Computed values

compound, symmetry, theory, computed band gap [eV]
tetragonal AgZn2BO4, I-42m, HSE06 with spin-orbit coupling, 2.13